Within r2SCAN+rVV10, α-Al(111) on fcc cobalt(111) is found to have an ideal work of separation (W_sep) of 3.72 J m⁻², a shortest nearest-neighbour distance across the interface of 2.30 angstrom and a contact potential of -1.08 eV.
Fm-3m PbSe(100) on Fd-3m ZnAl2S4(100) was studied in r2SCAN+rVV10, where its ideal work of separation (W_sep) equals 0.282 J m⁻², its shortest nearest-neighbour distance across the interface equals 2.40 angstrom and its interface dipole (ID) equals -1.08 eV.
Within HSE06 + spin-orbit coupling, the Zn0.75Mg0.25Se/magnesium sulfide heterojunction grown on GaAs(001) is found to have a ΔEc (MgS relative to Zn0.75Mg0.25Se) of 0.518 eV, a ΔEv (Zn0.75Mg0.25Se relative to MgS) of 1.47 eV, a calculated band gap Eg of Zn0.75Mg0.25Se of 2.54 eV and a calculated band gap Eg of MgS of 4.53 eV.
Within r2SCAN+rVV10 with HSE06 band edges, a tetragonal titanium trialuminide (112) contact on rhombohedral lanthanum aluminate (10-14) (remark: this method failed a lab check: a barrier's change between two metals on one substrate) is found to have an electron Schottky barrier of 0.865 eV and a hole Schottky barrier of 4.38 eV.
P42/mnm IrO2(110) on Amm2 BaTiO3(100) was studied in r2SCAN+rVV10 (remark: this method failed a lab check: work of separation), where its ideal work of separation (W_sep) equals 2.17 J m⁻².
tetragonal Ta3B2(100) on pyrite-type palladium diantimonide (110) was studied in r2SCAN+rVV10, where its ideal work of separation (W_sep) equals 3.40 J m⁻², its shortest nearest-neighbour distance across the interface equals 2.18 angstrom and its contact potential equals -0.975 eV.
Within r2SCAN+rVV10, orthorhombic KAs(001) on CsCl-type thallium chloride (110) is found to have an ideal work of separation (W_sep) of 0.504 J m⁻², a shortest nearest-neighbour distance across the interface of 2.95 angstrom and an interface dipole (ID) of -1.91 eV.
Within r2SCAN+rVV10, cubic niobium nitride (100) on anti-ThCr2Si2-type Gd2BiO2(001) is found to have an ideal work of separation (W_sep) of 1.75 J m⁻², a shortest nearest-neighbour distance across the interface of 2.50 angstrom and a contact potential of -0.760 eV.
C15 LuIr2(100) on orthorhombic titanium monosilicide (110) was studied in r2SCAN+rVV10, where its ideal work of separation (W_sep) equals 4.03 J m⁻², its shortest nearest-neighbour distance across the interface equals 2.33 angstrom and its contact potential equals -0.306 eV.
W(110) on ZnGa2O4(001) (spinel structure) was studied in r2SCAN+rVV10, where its metal–substrate distance equals 1.89 angstrom.
Within r2SCAN+rVV10, cubic calcium(100) on cubic platinum diphosphide (100) (remark: this method failed a lab check: work of separation) is found to have an ideal work of separation (W_sep) of 2.47 J m⁻².
cubic LaRh2(111) on indium monoselenide (0001) [P-6m2] was studied in r2SCAN+rVV10, where its shortest nearest-neighbour distance across the interface equals 2.39 angstrom and its interface dipole (ID) equals -1.52 eV.
Within r2SCAN+rVV10 with HSE06 band edges, Fm-3m Rh(100) on F-43m InAs(100) (remark: this method failed a lab check: a barrier's change between two metals on one substrate) is found to have an electron Schottky barrier of 0.0607 eV and a hole Schottky barrier of 0.230 eV.
Within r2SCAN+rVV10, P63/mmc Ru2B3(10-10) on I-42d ZnGeAs2(101) (remark: this method failed a lab check: work of separation) is found to have an ideal work of separation (W_sep) of 2.02 J m⁻².
Within r2SCAN, amorphous SiO2/HfO2 with an oxide layer of 75% P and 25% Ge (remark: a learned potential made the glass) is found to have a thickness added by the inserted layer of 3.63 angstrom and an excess energy per cation over the crystalline oxide of -0.499 eV.
Within r2SCAN+rVV10, P63/mmc C(0001) on Cmcm SnSe(010) (remark: this method failed a lab check: work of separation) is found to have an ideal work of separation (W_sep) of 0.352 J m⁻².